- Pd₂P (#225), (111) surface plane, 9.8 Å film: PET-OMAD-S (machine-learned potential) surface energy per unit area 0.80 J m⁻²